At the vdW-DF2 level, rubidium bismuth ruthenium oxide (RbBiRu2O6) (P4/mmm) shows a V/N of 13.6 Å³ per atom. According to TPSS, the Li-Pt-Ag-Ga compound LiPtAgGa (F-43m) has an E_form of -0.40 eV/atom. At the PET-OMat-S (machine-learned potential) level, CSn2N4 (Pm) shows a V/N of 13.1 Å³ per atom. At the SevenNet-l3i5 (machine-learned potential) level, the Na-Cd compound NaCd2 (Fd-3m) (remark: without LO-TO splitting) shows a maximum zone-center phonon frequency (no LO-TO splitting) of 169 1/cm. At the PET-MAD-S 1.6 (machine-learned potential) level, the Mo-Mn-Pt compound Mo3Mn3Pt2 (P-6m2) (+1.6% uniaxial strain along [1-100]) shows a V/N of 13.9 Å³ per atom. At the HSEsol level, a sheet of Sn2SSe3 shows an ionization potential of 6.64 eV. At the DFT-PBEsol level, Ga3As2Sb (Imm2) shows a Debye temperature ΘD from the average sound velocity of 300.6 K. According to DFT-PBEsol, cubic sodium thioantimonate (+2% uniaxial strain along [111]) has an energy relative to the unstrained structure of 0.090 meV per atom and a uniaxial stress (tension positive) of 0.061 GPa.